Crystal, Case, Functional, Remark, Result
TiO2 anatase, "(112) film coherently strained by +0.5% in plane, C2/c, undistorted anatase frame with a ≤ b, monodomain at 0 K and fixed strain", r2SCAN+rVV10 with PBEsol's Born charges and ε∞, this method missed its lab check, lowest principal static k-value 28.0; intermediate principal component of the diagonalized static dielectric tensor 58.2; static dielectric constant εs (largest principal component) 60.4
anatase-phase TiO2 in which tin replaces 1 of the titanium atoms in 8 formula units, "stress-free, space group P-42m, the ideal anatase cell's axes a ≤ b, single domain at 0 K and fixed strain", r2SCAN+rVV10 with PBEsol's Born charges and ε∞, this method missed its lab check, "large-signal εr (E ∥ b, ±1 MV/cm) 54.4; induced polarization ΔP along b at E = 1 MV/cm 4.72 μC/cm²; stored energy density at 1 MV/cm along the b axis 2.34 J/cm³"